Simulation summary

Calculations on an O atom (bonded to 1 In, 1 Ga and 1 Zn; 3.34 Å from the defect) at interstitial H (charge +1; as a hydroxyl; nearest metals Zn at 2.3 Å, Ga at 2.4 Å, Zn at 2.9 Å, Zn at 3.0 Å and In at 3.0 Å) in a-In–Ga–Zn–O with cation ratio In:Ga:Zn = 2:1:1 with r²SCAN (remark: such values missed their lab check; a learned potential made the glass; the structure isn't a minimum in HSE06) yield a quadrupole coupling C_Q of ¹⁷O of 5.43 MHz and a field-gradient asymmetry η of 0.57.
With r²SCAN, we obtain for an O atom (bonded to 2 In and 1 Ga; 3.85 Å from the defect) at interstitial H (charge -1; as a hydroxyl; nearest metals Ga at 2.2 Å, Zn at 2.4 Å, Ga at 2.4 Å, In at 2.9 Å and Ga at 3.0 Å) in amorphous InGaZnO$_4$ (a-InGaZnO$_4$) (remark: such values missed their lab check; a learned potential made the glass; metals trap two of the electrons, and in HSE06 such forms are almost never as stable as charge +1; includes a lasting rearrangement of the glass) a quadrupole coupling C_Q of ¹⁷O of 5.41 MHz and a field-gradient asymmetry η of 0.67.
With HSE06 on r2SCAN geometries, we obtain for an O atom (bonded to 1 In and 2 Ga; 3.45 Å from the defect) at an O vacancy (charge 0; the missing O was bonded to 1 In, 1 Ga and 1 Zn; nearest metals Ga at 1.4 Å, Zn at 1.6 Å, In at 2.4 Å, Ga at 3.1 Å and In at 3.4 Å) in a-In–Ga–Zn–O with cation ratio In:Ga:Zn = 1:3:2 (remark: such values missed their lab check; a learned potential made the glass) a quadrupole coupling C_Q of ¹⁷O of -5.20 MHz.
With LAK on r2SCAN geometries, we obtain for an O atom (bonded to 3 In; 3.81 Å from the defect) (the lower in coupling of 2 such) at interstitial H (charge -1; as a hydroxyl; nearest metals In at 2.6 Å, In at 2.7 Å, In at 2.8 Å, In at 2.8 Å and In at 3.1 Å) in amorphous In$_2$O$_3$ (a-In$_2$O$_3$) (remark: such values missed their lab check; a learned potential made the glass; it may ionize in a larger cell; metals trap two of the electrons, and in HSE06 such forms are almost never as stable as charge +1; includes a lasting rearrangement of the glass) a quadrupole coupling C_Q of ¹⁷O of 2.93 MHz.
Calculations on an O atom (bonded to 1 Ga and 3 Zn; 3.68 Å from the defect) at interstitial H (charge +1; as a hydroxyl; nearest metals Zn at 2.4 Å, Zn at 2.4 Å, Zn at 2.6 Å, Zn at 2.8 Å and Zn at 2.8 Å) in amorphous Ga-Zn mixed oxide with a molar Ga-to-Zn ratio of 1:5 with LAK on r2SCAN geometries (remark: such values missed their lab check; a learned potential made the glass; includes a lasting rearrangement of the glass) yield a quadrupole coupling C_Q of ¹⁷O of 3.00 MHz.
Calculations on an O atom (bonded to 2 Ga and 1 Zn at 1.89 to 1.90 Å) in amorphous Ga-Zn mixed oxide with a molar Ga-to-Zn ratio of 5:1 (sample 2, generated by quenching, no defect introduced) with HSE06 on r2SCAN geometries (remark: such values missed their lab check; a learned potential made the glass) yield a quadrupole coupling C_Q of ¹⁷O of 4.92 MHz.
With r²SCAN, we obtain for an O atom (bonded to 2 In and 2 Zn; 2.63 Å from the defect) at an O vacancy (charge 0; the missing O was bonded to 4 In; nearest metals In at 1.7 Å, In at 1.8 Å, In at 2.5 Å, Zn at 2.9 Å and In at 2.9 Å) in amorphous In-Zn oxide (In:Zn = 1:2) (remark: such values missed their lab check; a learned potential made the glass; includes a lasting rearrangement of the glass) a quadrupole coupling C_Q of ¹⁷O of 1.47 MHz and a field-gradient asymmetry η of 0.71.
Calculations on an O atom (bonded to 1 In and 3 Zn; 3.65 Å from the defect) at interstitial H (charge -1; as a hydroxyl; nearest metals Zn at 2.3 Å, Zn at 2.3 Å, Zn at 2.4 Å, Zn at 2.5 Å and Zn at 2.7 Å) in amorphous In-Zn oxide (In:Zn = 1:3) with LAK on r2SCAN geometries (remark: such values missed their lab check; a learned potential made the glass; it may ionize in a larger cell; metals trap two of the electrons, and in HSE06 such forms are almost never as stable as charge +1; includes a lasting rearrangement of the glass; the sign means little, as η is near 1) yield a quadrupole coupling C_Q of ¹⁷O of 1.55 MHz.
Calculations on an O atom (bonded to 1 In, 1 Ga and 2 Zn; 2.98 Å from the defect) at interstitial H (charge -1; as H on metal; nearest metals Ga at 1.6 Å, Zn at 2.1 Å, Zn at 3.0 Å, In at 3.2 Å and Zn at 3.3 Å) in amorphous In-Ga-Zn oxide (In:Ga:Zn = 1:1:2) with LAK on r2SCAN geometries (remark: such values missed their lab check; a learned potential made the glass; usually not the lowest form at this charge; includes a lasting rearrangement of the glass) yield a quadrupole coupling C_Q of ¹⁷O of 2.27 MHz.
Calculations on an O atom (neighbours Ga at 1.83 Å (which has 4 O), Zn at 2.02 Å (4 O), In at 2.22 Å (5 O), In at 2.41 Å (6 O); 3.08 Å from the defect) at an O vacancy (charge +2; the missing O was bonded to 2 In, 1 Ga and 1 Zn; nearest metals Zn at 2.1 Å, In at 2.5 Å, In at 2.5 Å, Ga at 2.7 Å and In at 3.5 Å) in a-In–Ga–Zn–O with cation ratio In:Ga:Zn = 3:1:1 with HSE06 on r2SCAN geometries (remark: such values missed their lab check; a learned potential made the glass; includes a lasting rearrangement of the glass) yield a quadrupole coupling C_Q of ¹⁷O of -3.92 MHz and a field-gradient asymmetry η of 0.58.
Calculations on an O atom (bonded to 1 In, 1 Ga and 2 Zn at 1.87 to 2.23 Å) in a-In–Ga–Zn–O with cation ratio In:Ga:Zn = 1:1:4 (sample 3, generated by quenching, no defect introduced) with r²SCAN (remark: such values missed their lab check; a learned potential made the glass) yield a quadrupole coupling C_Q of ¹⁷O of 2.67 MHz and a field-gradient asymmetry η of 0.80.
Calculations on an O atom (bonded to 2 In and 2 Zn; 3.31 Å from the defect) at an O vacancy (charge +2; the missing O was bonded to 2 In and 2 Zn; nearest metals Zn at 1.8 Å, In at 2.3 Å, Zn at 2.9 Å, In at 2.9 Å and Zn at 3.2 Å) in a-In–Ga–Zn–O with cation ratio In:Ga:Zn = 2:1:2 with LAK on r2SCAN geometries (remark: such values missed their lab check; a learned potential made the glass) yield a quadrupole coupling C_Q of ¹⁷O of -1.27 MHz.
Calculations on an O atom (bonded to 4 Zn; 2.72 Å from the defect) at interstitial H (charge -1; as H on metal; nearest metals Zn at 1.6 Å, Zn at 1.7 Å, Zn at 2.7 Å, Zn at 3.0 Å and Zn at 3.0 Å) in a-In–Ga–Zn–O with cation ratio In:Ga:Zn = 1:3:6 with r²SCAN (remark: such values missed their lab check; a learned potential made the glass; usually not the lowest form at this charge) yield a quadrupole coupling C_Q of ¹⁷O of 1.99 MHz and a field-gradient asymmetry η of 0.12.
With HSE06 on r2SCAN geometries, we obtain for an O atom (bonded to 1 In, 1 Ga and 1 Zn at 1.84 to 2.07 Å) in amorphous In-Ga-Zn oxide (In:Ga:Zn = 1:2:1) (defect-free, quenched sample 2) (remark: such values missed their lab check; a learned potential made the glass) a quadrupole coupling C_Q of ¹⁷O of 4.97 MHz.
Calculations on an O atom (bonded to 2 In and 1 Ga; 3.32 Å from the defect) at an O vacancy holding one H (charge +1; as H on metal; the missing O was bonded to 3 In and 1 Ga; nearest metals Ga at 2.1 Å, In at 2.2 Å, In at 2.3 Å, In at 2.6 Å and Zn at 3.6 Å) in amorphous In-Ga-Zn oxide (In:Ga:Zn = 3:2:1) with r²SCAN (remark: such values missed their lab check; a learned potential made the glass) yield a quadrupole coupling C_Q of ¹⁷O of 5.70 MHz and a field-gradient asymmetry η of 0.40.